{"compound": "Sc2AlGa3", "space_group": "R-3m, rhombohedral", "method": "PBEsol", "density of states within about 0.4 eV of the Fermi level [states/eV per atom]": 0.484, "highest zone-centre vibration of the computed cell [cm⁻¹]": 392.0, "energy of mixing from ScAl2 and ScGa2 in the Fd-3m structure [meV/atom]": -18.50}
{"compound": "Cs2CrS2", "space_group": "Ibam, orthorhombic", "system": "point defect Br_S, 25% Br doping", "method": "rSCAN", "remark": "doubtful", "density of states within about 0.4 eV of the Fermi level [states/eV per atom]": 0.195, "spin polarisation near the Fermi level [%]": 99.97}
{"compound": "lacunar spinel GaNb4Se8", "system": "point defect Ga_i^0, 26-atom supercell", "method": "PBE", "density of states within about 0.4 eV of the Fermi level [states/eV per atom]": 0.412}
{"compound": "HfZr7N8", "space_group": "I4/mmm, tetragonal", "system": "point defect Sn_Zr (site 3 of 3), 14.3% Sn doping", "method": "WC", "density of states within about 0.4 eV of the Fermi level [states/eV per atom]": 0.316}
{"compound": "Fe2CoNi5", "space_group": "Pmmm, orthorhombic", "system": "point defect Cr_Fe, 1 out of 8", "method": "PBEsol", "density of states within about 0.4 eV of the Fermi level [states/eV per atom]": 0.895, "spin polarisation near the Fermi level [%]": -30.57, "net spin moment of the cell [μB]": 38.84, "largest spin moment on one atom [μB]": 2.814}
{"compound": "211 MAX phase V2AlC", "method": "PBE", "density of states within about 0.4 eV of the Fermi level [states/eV per atom]": 0.555}
{"compound": "TaSeS", "space_group": "P3m1, trigonal", "method": "PBE+D3(BJ)", "density of states within about 0.4 eV of the Fermi level [states/eV per atom]": 0.464}
{"compound": "Hf3Cu4Ge2", "space_group": "P-62m, hexagonal", "method": "LAK", "density of states within about 0.4 eV of the Fermi level [states/eV per atom]": 0.281}